Formula & System & Method & Remark & γ_surf (mean of both faces) [J m-2] & Relative energy with the bulk monoclinic (P21/c) phase set to zero [meV per cation] \\
\hline
a free-standing (110) film of 8 cation layers cut from monoclinic (P21/c) ZrO2 & 2×1 cell, bare & one-shot HSE06 on r2SCAN+rVV10 orbitals and geometries & not checked against measurements & 1.37 & 412.4 \\